Calculated properties

Crystal & Space group & Method & Result \\
\hline
CrNbO4 & P2/c, no. 13 & r2SCAN+U & closest Nb–O contact distance 1.91 angstrom; closest Cr–O contact distance 1.99 angstrom \\
K2HfZr2S6 & C2/m & DFT-r2SCAN & closest Hf–S contact distance 2.56 angstrom; closest Zr–S contact distance 2.60 angstrom; closest K–S contact distance 3.13 angstrom \\
LiMnBr4 & P2/m & r2SCAN+U+rVV10 & closest Mn–Br contact distance 2.47 angstrom; closest Li–Br contact distance 2.60 angstrom \\
K3Fe2O4 & Fdd2 & r2SCAN+U & closest Fe–O contact distance 1.89 angstrom; closest K–O contact distance 2.64 angstrom \\